First-principles data

| formula | case | theory | remark | result |
|---|---|---|---|---|
| polar orthorhombic (Pca21) ZrO2 with La on 6.25% of the cation sites and compensating vacancies on 1.56% of the O sites | (111) film at +1% biaxial strain, one quasi-random Zr30La2O63 cell, single domain, axis 1 the long one and 3 along the polarization as counted from fluorite | DFT (LDA) | not checked against measurements | stiffness tensor element c$_{11}$ 344 GPa; stiffness tensor element c$_{22}$ 357 GPa; stiffness tensor element c$_{33}$ 353 GPa; stiffness tensor element c$_{23}$ 123 GPa; stiffness tensor element c$_{13}$ 113 GPa; stiffness tensor element c$_{12}$ 138 GPa |
| orthorhombic Pca2_1 Hf$_{0.5}$Zr$_{0.5}$O$_{2}$ with La and Ge on 12.5% and 6.25% of the cation sites and compensating V_O on 3.12% of the O sites | σ = 0, Hf$_{13}$Zr$_{13}$La$_{4}$Ge$_{2}$O$_{62}$ SQS (one configuration), monodomain, direction 1 = longest axis, direction 3 = +P defined from the fluorite structure | DFT-PBEsol | not checked against measurements | stiffness tensor element c$_{11}$ 285 GPa; stiffness tensor element c$_{22}$ 329 GPa; stiffness tensor element c$_{33}$ 321 GPa; stiffness tensor element c$_{23}$ 120 GPa; stiffness tensor element c$_{13}$ 95 GPa; stiffness tensor element c$_{12}$ 123 GPa |
| wurtzite-structure AlN containing 8.33 at.% magnesium and 8.33 at.% hafnium relative to total cations | single-domain (0001) epitaxial film, -2% biaxial strain, alloy modeled by one Al$_{40}$Mg$_{4}$Hf$_{4}$N$_{48}$ SQS | DFT-PBEsol | not checked against measurements | stiffness tensor element c$_{11}$ 360 GPa; stiffness tensor element c$_{12}$ 161 GPa; stiffness tensor element c$_{13}$ 118 GPa; stiffness tensor element c$_{33}$ 332 GPa; stiffness tensor element c$_{44}$ 89 GPa |
| wurtzite-structure AlN containing 4.17 at.% zinc and 2.08 at.% tantalum relative to total cations | zero stress, one Al$_{45}$Zn$_{2}$TaN$_{48}$ special quasirandom structure (SQS), single-domain | DFT-PBEsol | not checked against measurements | stiffness tensor element c$_{11}$ 363 GPa; stiffness tensor element c$_{12}$ 136 GPa; stiffness tensor element c$_{13}$ 110 GPa; stiffness tensor element c$_{33}$ 335 GPa; stiffness tensor element c$_{44}$ 105 GPa |
| HfO$_{2}$:(Sc,Nb) in the polar Pca2₁ phase, on 6.25% and 6.25% of cation sites respectively | σ = 0, Hf$_{28}$Sc$_{2}$Nb$_{2}$O$_{64}$ SQS (one configuration), monodomain, direction 1 = longest axis, direction 3 = +P defined from the fluorite structure | DFT-r2SCAN | not checked against measurements | stiffness tensor element c$_{11}$ 369 GPa; stiffness tensor element c$_{22}$ 408 GPa; stiffness tensor element c$_{33}$ 402 GPa; stiffness tensor element c$_{23}$ 130 GPa; stiffness tensor element c$_{13}$ 103 GPa; stiffness tensor element c$_{12}$ 138 GPa |
| wurtzite Zn$_{0.67}$Mg$_{0.33}$O doped with Sn (2.08% of cation sites), charge-compensated by cation vacancies (2.08% of cation sites) | zero stress, one Zn$_{30}$Mg$_{16}$SnO$_{48}$ special quasirandom structure (SQS), single-domain | DFT-PBEsol | not checked against measurements; linear only in small strains | stiffness tensor element c$_{11}$ 187 GPa; stiffness tensor element c$_{12}$ 111 GPa; stiffness tensor element c$_{13}$ 95 GPa; stiffness tensor element c$_{33}$ 129 GPa; stiffness tensor element c$_{44}$ 40 GPa |
| wurtzite ZnO with Li on 25% of the cation sites and Ga on 25% of the cation sites | stress-free, one quasi-random Zn24Li12Ga12O48 cell, single domain | r2SCAN+rVV10 | not checked against measurements | stiffness tensor element c$_{11}$ 169 GPa; stiffness tensor element c$_{12}$ 89 GPa; stiffness tensor element c$_{13}$ 80 GPa; stiffness tensor element c$_{33}$ 176 GPa; stiffness tensor element c$_{44}$ 39 GPa |
| wurtzite AlN with Sc on 25% of the cation sites | stress-free, one quasi-random Al36Sc12N48 cell, single domain | DFT-HSE06 | - | stiffness tensor element c$_{11}$ 335 GPa; stiffness tensor element c$_{12}$ 149 GPa; stiffness tensor element c$_{13}$ 130 GPa; stiffness tensor element c$_{33}$ 246 GPa; stiffness tensor element c$_{44}$ 109 GPa |
| substoichiometric polar Pca2_1 ZrO$_{2}$ with uncompensated oxygen vacancies occupying 1.56% of the O sublattice | film orientation: (111), biaxial strain: +2%, cell: Zr$_{32}$O$_{63}$, single domain, long axis: 1, polarization direction (fluorite reference): 3 | DFT-r2SCAN | not checked against measurements | stiffness tensor element c$_{11}$ 274 GPa; stiffness tensor element c$_{22}$ 359 GPa; stiffness tensor element c$_{33}$ 354 GPa; stiffness tensor element c$_{23}$ 108 GPa; stiffness tensor element c$_{13}$ 69 GPa; stiffness tensor element c$_{12}$ 94 GPa |
| wurtzite-structure AlN containing 8.33 at.% gallium and 8.33 at.% lutetium relative to total cations | zero stress, one Al$_{40}$Ga$_{4}$Lu$_{4}$N$_{48}$ special quasirandom structure (SQS), single-domain | r2SCAN+rVV10 | not checked against measurements | stiffness tensor element c$_{11}$ 363 GPa; stiffness tensor element c$_{12}$ 140 GPa; stiffness tensor element c$_{13}$ 115 GPa; stiffness tensor element c$_{33}$ 339 GPa; stiffness tensor element c$_{44}$ 107 GPa |
| La-doped wurtzite Al$_{0.67}$Sc$_{0.33}$N with La on 8.33% of cation sites | single-domain (0001) epitaxial film, +2% biaxial strain, alloy modeled by one Al$_{28}$Sc$_{16}$La$_{4}$N$_{48}$ SQS | DFT-r2SCAN | not checked against measurements | stiffness tensor element c$_{11}$ 239 GPa; stiffness tensor element c$_{12}$ 123 GPa; stiffness tensor element c$_{13}$ 119 GPa; stiffness tensor element c$_{33}$ 180 GPa; stiffness tensor element c$_{44}$ 92 GPa |
| polar orthorhombic (Pca21) Hf$_{0.25}$Zr$_{0.75}$O$_{2}$ with Sc on 6.25% of the cation sites and compensating vacancies on 1.56% of the O sites | σ = 0, Zr$_{23}$Hf$_{7}$Sc$_{2}$O$_{63}$ SQS (one configuration), monodomain, direction 1 = longest axis, direction 3 = +P defined from the fluorite structure | r2SCAN+rVV10 | not checked against measurements | stiffness tensor element c$_{11}$ 371 GPa; stiffness tensor element c$_{22}$ 386 GPa; stiffness tensor element c$_{33}$ 384 GPa; stiffness tensor element c$_{23}$ 128 GPa; stiffness tensor element c$_{13}$ 114 GPa; stiffness tensor element c$_{12}$ 148 GPa |
| wurtzite AlN with Sr on 12.5% of the cation sites and Ge on 12.5% of the cation sites | stress-free, one quasi-random Al36Sr6Ge6N48 cell, single domain | DFT-HSE06 | not checked against measurements | stiffness tensor element c$_{11}$ 304 GPa; stiffness tensor element c$_{12}$ 126 GPa; stiffness tensor element c$_{13}$ 99 GPa; stiffness tensor element c$_{33}$ 308 GPa; stiffness tensor element c$_{44}$ 89 GPa |
| In-doped wurtzite Al$_{0.67}$Sc$_{0.33}$N with In on 2.08% of cation sites | zero stress, one Al$_{31}$Sc$_{16}$InN$_{48}$ special quasirandom structure (SQS), single-domain | DFT-r2SCAN | not checked against measurements | stiffness tensor element c$_{11}$ 308 GPa; stiffness tensor element c$_{12}$ 146 GPa; stiffness tensor element c$_{13}$ 131 GPa; stiffness tensor element c$_{33}$ 212 GPa; stiffness tensor element c$_{44}$ 100 GPa |
| polar orthorhombic (Pca21) Hf$_{0.5}$Zr$_{0.5}$O$_{2}$ with Cd on 3.12% of the cation sites and compensating vacancies on 1.56% of the O sites | σ = 0, Zr$_{16}$Hf$_{15}$CdO$_{63}$ SQS (one configuration), monodomain, direction 1 = longest axis, direction 3 = +P defined from the fluorite structure | DFT-HSE06 | not checked against measurements | stiffness tensor element c$_{11}$ 354 GPa; stiffness tensor element c$_{22}$ 395 GPa; stiffness tensor element c$_{33}$ 396 GPa; stiffness tensor element c$_{23}$ 131 GPa; stiffness tensor element c$_{13}$ 107 GPa; stiffness tensor element c$_{12}$ 138 GPa |
| polar orthorhombic (Pca21) HfO$_{2}$ with Sr on 3.12% of the cation sites and compensating vacancies on 1.56% of the O sites | (001) film, +2% biaxial strain, Hf$_{31}$SrO$_{63}$ SQS cell, single domain, axis 1 = long axis, axis 3 ∥ P (fluorite reference) | DFT-r2SCAN | not checked against measurements | stiffness tensor element c$_{11}$ 190 GPa; stiffness tensor element c$_{22}$ 353 GPa; stiffness tensor element c$_{33}$ 346 GPa; stiffness tensor element c$_{23}$ 99 GPa; stiffness tensor element c$_{13}$ 45 GPa; stiffness tensor element c$_{12}$ 50 GPa |